Simulation summary

reaction Ru(hfac)2(CO)2* → Ru(hfac)2(CO)* + CO* on Ru(0001) precovered with 0.6 hfac per nm², 1.59 nm² cell, hfac: hexafluoroacetylacetonate by RPBE//rev-vdW-DF2 (remark: any barrier to entering the layer is left out; the top lies below the separated reactants or products) => transition-state energy relative to the gas-phase reactant 0.99 eV
the reaction Mo((CH3)3CN)2(N(CH3)2)2* → Mo((CH3)3CN)2(N(CH3)2)* + N(CH3)2* on Mo(110) precovered with 4.6 CO per nm², 1.75 nm² cell by rev-vdW-DF2 (remark: this method missed its lab check on clean surfaces' barriers; any barrier to entering the layer is left out) => transition-state energy relative to the gas-phase reactant -4.02 eV
the reaction SiH2I2* → SiH2I* + I* on Si-terminated Mo3Si(110) precovered with 7.4 Br per nm², 1.35 nm² cell by optB88-vdW//rev-vdW-DF2 (remark: the same calculation in rev-vdW-DF2 missed its lab check on clean surfaces' barriers; the layer rearranges into a higher form than its reference, and a lower one may exist; any barrier to entering the layer is left out) => transition-state energy relative to the gas-phase reactant 1.24 eV
elementary step O2* → 2O* on Rh(111) in the presence of 9.9 CO* per nm², 1.01 nm² cell by r2SCAN+rVV10//rev-vdW-DF2 (remark: the same calculation in rev-vdW-DF2 missed its lab check on clean surfaces' barriers; any barrier to entering the layer is left out; the slab's lower magnetic state isn't used) => transition-state energy relative to the gas-phase reactant -0.82 eV
the reaction Ir(EtCp)(chd)* → Ir(cyclo[CH2CHCHCHCHCH])(EtCp)* + H* on Ir(211) precovered with 7.7 CO per nm², 1.82 nm² cell, chd: 1,3-cyclohexadiene by r2SCAN+rVV10//rev-vdW-DF2 (remark: the same calculation in rev-vdW-DF2 missed its lab check on clean surfaces' barriers) => transition-state energy relative to the gas-phase reactant -2.74 eV
reaction AlCl3* → AlCl2* + Cl* on Al/Ni-terminated NiAl(110) with 2.4 dmap (1-dimethylamino-2-propoxide) per nm² preadsorbed, 1.64 nm² cell, dmap: 1-dimethylamino-2-propoxide by RPBE//rev-vdW-DF2 (remark: the layer has a lower arrangement that the search missed; the saddle has no imaginary mode on a rigid slab; the layer rearranges into a higher form than its reference, and a lower one may exist; any barrier to entering the layer is left out) => transition-state energy relative to the gas-phase reactant -1.09 eV
the reaction Mo(PF3)6* → Mo(PF3)5* + PF3* on Si-terminated tetragonal MoSi2(112) precovered with 3.6 CH3 per nm², 1.65 nm² cell by RPBE//rev-vdW-DF2 (remark: the barrier may be too high, as the path starts above the reactants' lowest state; only an estimate, as no saddle converged) => transition-state energy relative to the gas-phase reactant 2.41 eV, change in apparent activation energy relative to the clean surface, both measured from the gas phase 0.44 eV
the reaction SiF4* → SiF3* + F* on Si-terminated tetragonal WSi2(112) precovered with 14.5 Si per nm², 1.24 nm² cell by optB88-vdW//rev-vdW-DF2 (remark: the same calculation in rev-vdW-DF2 missed its lab check on clean surfaces' barriers; the barrier may be far too high, as the path may not begin at the reactant's lowest pose; the search may have missed a lower arrangement of the layer; DFT didn't follow the whole path) => transition-state energy relative to the gas-phase reactant 0.34 eV, change in apparent activation energy relative to the clean surface, both measured from the gas phase -0.27 eV
reaction Cu(hfac)(cod)* → Cu(CF3C(O)CC(CF3)O)(cod)* + H* on Al-terminated θ-CuAl2(001) precovered with 3.8 CH3 per nm², 1.83 nm² cell, cod: 1,5-cyclooctadiene, hfac: hexafluoroacetylacetonate by r2SCAN+rVV10//rev-vdW-DF2 (remark: the same calculation in rev-vdW-DF2 missed its lab check on clean surfaces' barriers; the surface itself rearranges; the search may have missed a lower arrangement of the layer) => transition-state energy relative to the gas-phase reactant -1.12 eV